DFT results

B20 MnSi(001) slab [P213], 11.2 Å thick film by LDA => electron work function 4.58 eV
hafnium titanium nitride (HfTi2N3) [I4/mmm], (110) face, 8.7 Å thick film by AM05 => electron work function 2.29 eV
AuGa intermetallic [Pnma], (010) face, 5.6 Å thick film by r²SCAN => electron work function 4.33 eV
Pd2As [P-62m], (10-10) surface, 17.3 Å film by r²SCAN => electron work function 4.83 eV
indium gallium antimonide (InGa2Sb3) [I-4m2], (100) face, 6.6 Å thick film by LDA (remark: doubtful) => electron work function 4.70 eV
cerium telluride (CeTe3) [Cmcm], sheet, layer count 2 by PBE+D3(BJ) => electron work function 4.58 eV
tungsten molybdenum nitride (WMoN2) [Imm2], (100) face, 7.1 Å thick film by LDA => electron work function 4.46 eV
NiAs-type TeZr(11-20) slab [P63/mmc], 7.4 Å thick film by PBEsol => electron work function 3.80 eV
eta-AuSn4 [Ccce], (001) surface, 9.7 Å film by r²SCAN => electron work function 4.47 eV
WMo3 intermetallic [Cmmm], (010) face, 11.1 Å thick film by LDA => electron work function 4.84 eV
Co [Fm-3m], (110) surface, 10.0 Å film by PBE => electron work function 4.37 eV; vs experiment: Co (fcc, Fm-3m): work function = 5 eV
Au, (111) film, ca. 13 Å thick, outermost gold exchanged for titanium by PBEsol => electron work function 3.81 eV
δ′-Al3Li(111) slab, 16.3 Å thick film by PBE+D3 => electron work function 4.09 eV
platinum nickel silicide (PtNiSi2), (010) film, ~12 Å thick, indexed on the ordered crystal's axes, outermost Pt replaced by Ir by PBE => electron work function 4.86 eV
NbW2 intermetallic [Fmmm], (100) face, 8.0 Å thick film by vdW-DF-cx => electron work function 4.29 eV
Zr2NbCN2 [Imm2], (010) surface, 6.8 Å film by r²SCAN => electron work function 2.71 eV